Calculated properties

Compound, Symmetry, Method, Remark, Formation energy [eV per atom]
tetragonal Ti₂TaNi₂Al₅, P4/mbm, HSE06, doubtful: it includes the strain energy of another functional's geometry, -0.5
tetragonal LaTa₂Ru₃, P4/mmm, r²SCAN, -, -0.4
monoclinic BaPbHgO₂Br₂, Cm, r²SCAN, -, -1.7
La3Ga4, Immm, r²SCAN, -, -0.7
La4Te2SeS5, P1, r²SCAN, -, -2.0
trigonal Ca₂MgAg₃, P3̄m1, PET-OMAD-S (machine-learned potential), -, -0.2
tetragonal BaBiS₂F, P4/nmm, r²SCAN, -, -2.0
orthorhombic PdGa₃, Cmcm, optB88-vdW, doubtful: it includes the strain energy of another functional's geometry, -0.3
monoclinic Ba₂SiSSe₃, P2₁/m, SevenNet-l3i5 (machine-learned potential), -, -1.5
Mg2RhIn, Cmcm, AM05, -, -0.3
orthorhombic Fe₂Ru₃CoAl₆, Amm2, r²SCAN+rVV10, doubtful: it includes the strain energy of another functional's geometry, -0.5
monoclinic ZrSn₂PtSe₈, C2, r²SCAN+rVV10, -, -0.7